Computed values

r²SCAN on HSE06 geometries gives a vanadium-for-B substitution in c-boron nitride (charge +1, spin 1/2, about D2d symmetry, nucleus: B with 4 N at 1.56 to 1.57 Å, 3.62 Å from the atom with the most spin, mean of 2 alike) a quadrupole coupling eQVzz/h of ¹¹B of -0.13 MHz and a net spin on the atom (in its Voronoi cell) of 0.000 electrons.